Calculated properties

compound; symmetry; system; method; remark; γ_surf [J m-2]
rhombohedral Ti3Rh4Au(10-10); R-3m, rhombohedral; 3.8 Å thin film; PBEsol; -; 2.22
rhombohedral BaCa6(10-10); R-3, rhombohedral; 9.5 Å thin film; optPBE-vdW; doubtful: it includes the strain energy of another functional's geometry; 0.52
rhombohedral ordered W0.625Mo0.375(10-10); R32, rhombohedral; 4.1 Å thin film; r2SCAN; -; 3.44
MgPbSnSe3; P3m1; (11-20) surface, 6.2 Å film; revTPSS; doubtful: it includes the strain energy of another functional's geometry; 0.50
CuTeSe; P213; (001) surface, 12.6 Å film; OFR2; doubtful: it includes the strain energy of another functional's geometry; 0.26
monoclinic Ca3Co4Ga2(110); C2/m, monoclinic; 7.6 Å thin film; r2SCAN; -; 1.24
monoclinic Ti2Nb2C3(001); C2/m, monoclinic; 10.5 Å thin film; PET-OMat-S (machine-learned potential); -; 2.03
hexagonal PtCu3(0001); P63/mmc, hexagonal; 4.2 Å thin film; r²SCAN+SOC; -; 1.62